{"formula": "eulytite (Bi4Si3O12)", "case": "substitutional beryllium on the silicon site, substituted fraction x = 1/6", "xc": "PBEsol", "remark": "doubtful", "ΔE_sub [eV]": 5.5}
{"formula": "yttrium carbide YC2", "sg": "No. 12", "case": "substitutional boron on the carbon site (next to 1 C), substituted fraction x = 1/16", "xc": "r2SCAN", "a [Å]": 5.185, "unit-cell edge length b [Å]": 5.114, "unit-cell edge length c [Å]": 6.170, "average nearest-neighbor distance at the doped site [Å]": 1.444, "change in cell volume per atom [%]": 1.637}